Simulation summary

| Crystal | Symmetry | System | Functional | Remark | Cubic anharmonic force as a percentage of the harmonic force at classical thermal displacements | 4ph percentage of the scattering rate of heat-carrying modes | Coherences' conductivity κ_C as a percentage of total lattice thermal conductivity |
|---|---|---|---|---|---|---|---|
| ScOCl | Pmmn | at 600 K | r2SCAN+rVV10 | - | 22 | 31 | 7 |
| α-Gd2NCl3 | - | at T = 300 K | r2SCAN | - | 16 | 10 | 16 |
| Hf3Lu4O12 | P-1 | at T = 600 K | r2SCAN | - | 20 | 10 | 22 |
| ordered BeSn0.5Ge0.5P2 | I-4 | at T = 600 K | r2SCAN | - | 21 | 12 | 1 |
| YInTeO6 | P-31c | at 300 K | r2SCAN | - | 13 | 3 | 3 |
| GaAlO2 | R-3m | at 600 K | r2SCAN | These force constants put the top of the spectrum at 736 cm⁻¹, where frozen waves give 822, so the fit is doubtful | 18 | 22 | 2 |
| InTe-II | - | at T = 300 K | r2SCAN+rVV10 | - | 28 | 21 | 2 |
| SmPS | Pnma | at T = 600 K | r2SCAN | - | 24 | 8 | 7 |